Cd6TeO6F6 (R-3), temperature: 300
functional: Boltzmann equation in PET-MAD, on a structure that the potential relaxed and DFT didn't
mean lattice thermal conductivity at 300 K by the Boltzmann equation in a learned potential: 2.53 W/(m K)
lattice thermal conductivity in its best direction at 300 K by the Boltzmann equation in a learned potential: 2.71 W/(m K)
lattice thermal conductivity in its worst direction at 300 K by the Boltzmann equation in a learned potential: 2.18 W/(m K)
ratio of the best direction's lattice thermal conductivity to the worst's at 300 K by the Boltzmann equation in a learned potential: 1.24
mean lattice thermal conductivity with one isotope of each element at 300 K by the Boltzmann equation in a learned potential: 2.54 W/(m K)
mean width of the phonons, as a share of their frequency, at 300 K by the Boltzmann equation in a learned potential: 5.00 %

(1 0 1) ordered In2.5Ga0.5Pb2 surface (P4/m)
functional: r2SCAN
surface energy: 0.4 J/m²

Li2MgTa2Nb2O8 (Pm)
functional: r2SCAN
volume: 10 Å³ per atom

beta-NaFeO2-type zinc germanium dinitride
functional: r2SCAN+rVV10
density: 6.12 g/cm³
energy above competing phases: -235 meV/atom
cohesive energy: 4.23 eV/atom

NaCuCo2O4 (P-3m1), temperature: 300, mass of: Na, mass: 63.5
functional: Boltzmann equation in PET-MAD, on a structure that the potential relaxed and DFT didn't, with Na's mass set to 63.5
mean lattice thermal conductivity at 300 K by the Boltzmann equation in a learned potential, with one element's mass changed: 41.85 W/(m K)
lattice thermal conductivity in its best direction at 300 K by the Boltzmann equation in a learned potential, with one element's mass changed: 55.18 W/(m K)
lattice thermal conductivity in its worst direction at 300 K by the Boltzmann equation in a learned potential, with one element's mass changed: 15.19 W/(m K)
ratio of the best direction's lattice thermal conductivity to the worst's at 300 K by the Boltzmann equation in a learned potential, with one element's mass changed: 3.63
mean lattice thermal conductivity with one isotope of each element at 300 K by the Boltzmann equation in a learned potential, with one element's mass changed: 42.56 W/(m K)
mean width of the phonons, as a share of their frequency, at 300 K by the Boltzmann equation in a learned potential, with one element's mass changed: 0.73 %

KCaBi (Pnma)
functional: r2SCAN+rVV10
volume: 37 Å³ per atom

Rb4Pd (Pmmn)
functional: r2SCAN+rVV10, from the Fermi surface
mean plasma frequency: 2.69 eV

CaMgMn2O4 (R-3m)
functional: r2SCAN
largest atomic moment: 4.20 μB
magnetisation: 0.00 T
lead of parallel spins over the best other order: -37 meV per magnetic atom